{"compound": "MgZnGa2", "space_group": "Pnma, orthorhombic", "method": "r²SCAN", "C44 [GPa]": 22.2, "C55 [GPa]": 21.4, "C66 [GPa]": 21.7}
{"compound": "Na2Nb4O7(SeO3)4", "space_group": "P-1, triclinic", "method": "r²SCAN", "C24 [GPa]": 2.6, "C25 [GPa]": 0.0, "C26 [GPa]": -26.3, "C34 [GPa]": 22.9, "C35 [GPa]": -1.1, "C36 [GPa]": -11.5}
{"compound": "SrRh2Bi2", "space_group": "P21/m", "method": "r²SCAN", "C44 [GPa]": 19.8, "C55 [GPa]": 22.5, "C66 [GPa]": 6.9, "C15 [GPa]": 4.9, "C25 [GPa]": -4.3, "C35 [GPa]": -0.3}
{"compound": "C3H8N10O4", "space_group": "P-1, triclinic", "method": "r2SCAN+rVV10", "C44 [GPa]": 9.9, "C55 [GPa]": 10.1, "C66 [GPa]": 4.7, "C14 [GPa]": -7.0, "C15 [GPa]": -1.2, "C16 [GPa]": -0.3}
{"compound": "Mg2SnVO6", "space_group": "P1, triclinic", "method": "r2SCAN+U", "C44 [GPa]": 99.2, "C55 [GPa]": 90.9, "C66 [GPa]": 98.5, "C14 [GPa]": 3.7, "C15 [GPa]": -12.8, "C16 [GPa]": 10.1}
{"compound": "scandium thiophosphate", "space_group": "P21/c, monoclinic", "method": "r2SCAN+rVV10", "C46 [GPa]": -7.4}
{"compound": "BaSrMg2", "space_group": "P4/mmm, tetragonal", "method": "r²SCAN", "C11 [GPa]": 38.5, "C12 [GPa]": 2.7, "C13 [GPa]": 14.0, "C33 [GPa]": 25.3, "C44 [GPa]": 19.0, "C66 [GPa]": 5.2}
{"compound": "Sr5Si2Bi", "space_group": "I4/mcm, tetragonal", "method": "r²SCAN", "C11 [GPa]": 72.5, "C12 [GPa]": 17.6, "C13 [GPa]": 19.5, "C33 [GPa]": 51.9, "C44 [GPa]": 27.6, "C66 [GPa]": 28.9}
{"compound": "baddeleyite-type titanium dioxide", "space_group": "P21/c, monoclinic", "method": "r²SCAN", "C46 [GPa]": 0.4}
{"compound": "SrV4O8", "space_group": "C2/m", "method": "r2SCAN+U", "C44 [GPa]": 19.1, "C55 [GPa]": 18.7, "C66 [GPa]": 80.2, "C15 [GPa]": -5.5, "C25 [GPa]": 9.9, "C35 [GPa]": 1.6}
{"compound": "NbFePt4", "space_group": "C2/m, monoclinic", "method": "r²SCAN", "C44 [GPa]": 80.1, "C55 [GPa]": 100, "C66 [GPa]": 106, "C15 [GPa]": 25.3, "C25 [GPa]": -52.0, "C35 [GPa]": 10.9}
{"compound": "YbNiH3", "space_group": "Pm-3m, cubic", "method": "r²SCAN", "C11 [GPa]": 192, "C12 [GPa]": 75.9, "C44 [GPa]": 60.3}
{"compound": "Pt5In", "space_group": "C2/m, monoclinic", "method": "r²SCAN", "C46 [GPa]": -13.8}
{"compound": "C7H7Ag2BrO8S", "space_group": "P-1", "method": "r2SCAN+rVV10", "C44 [GPa]": 5.8, "C55 [GPa]": 18.8, "C66 [GPa]": 11.7, "C14 [GPa]": 1.7, "C15 [GPa]": 19.8, "C16 [GPa]": -6.2}
{"compound": "Sc6Co2Cu", "space_group": "Immm, orthorhombic", "method": "r²SCAN", "C44 [GPa]": 25.2, "C55 [GPa]": 27.7, "C66 [GPa]": 38.0}
{"compound": "La2RhIr3Sn4", "space_group": "P-4m2, tetragonal", "method": "r²SCAN", "C11 [GPa]": 177, "C12 [GPa]": 98.0, "C13 [GPa]": 115, "C33 [GPa]": 189, "C44 [GPa]": 34.9, "C66 [GPa]": 38.6}
{"compound": "Hf4Rh3Cu", "space_group": "I4/mmm, tetragonal", "method": "r²SCAN", "C11 [GPa]": 239, "C12 [GPa]": 124, "C13 [GPa]": 139, "C33 [GPa]": 174, "C44 [GPa]": 55.2, "C66 [GPa]": 35.1}
{"compound": "Mn2NbV3O12", "space_group": "P1", "method": "r2SCAN+U", "C45 [GPa]": -3.7, "C46 [GPa]": -2.0, "C56 [GPa]": 6.8}
{"compound": "Sc6IrZn5", "space_group": "Cmmm", "method": "r²SCAN", "C44 [GPa]": 79.1, "C55 [GPa]": 75.3, "C66 [GPa]": 33.1}
{"compound": "Rh3Zn2Si", "space_group": "Cmmm, orthorhombic", "method": "r²SCAN", "C44 [GPa]": 102, "C55 [GPa]": 100, "C66 [GPa]": 87.9}
{"compound": "Nb2CoGa3", "space_group": "P63/mmc, hexagonal", "method": "r²SCAN", "C11 [GPa]": 301, "C12 [GPa]": 111, "C13 [GPa]": 105, "C33 [GPa]": 318, "C44 [GPa]": 116}
{"compound": "DyFeGe2O7", "space_group": "C2/m, monoclinic", "method": "r2SCAN+U", "remark": "elastically unstable", "C46 [GPa]": -30.5}
{"compound": "Ca4HoO(BO3)3", "space_group": "Cm, monoclinic", "method": "r²SCAN", "C46 [GPa]": 5.5}
{"compound": "PdP2", "space_group": "C2/c", "method": "r²SCAN", "C44 [GPa]": 98.0, "C55 [GPa]": 101, "C66 [GPa]": 42.3, "C15 [GPa]": -40.2, "C25 [GPa]": -7.2, "C35 [GPa]": -63.5}